InGa2Zn (P4/mmm) (on the lattice of InGa2Sn) was studied in DFT (PBEsol) (remark: without LO-TO splitting), where its highest zone-center phonon equals 126 cm⁻¹.
Sn2S2SeTe (P3m1) (+1% uniaxial strain along [1-100]) was studied in rVV10 (remark: without LO-TO splitting), where its highest zone-center phonon equals 281 cm⁻¹.
In₃Sb₂ (P3̄m1) was studied in MACE-MPA-0 (machine-learned potential) (remark: without LO-TO splitting), where its highest zone-center phonon equals 118 cm⁻¹.
Within DFT (r2SCAN), WMo₂ (P1̄) (+3% equibiaxial strain in (010)) (remark: without LO-TO splitting) is found to have a highest zone-center phonon of 255 cm⁻¹.